Computed values

MACE-MPA-0 (machine-learned potential) gives Ta2GaAl [Cmmm] (remark: without LO-TO splitting) a highest-frequency Γ mode without LO–TO splitting of 259 1/cm.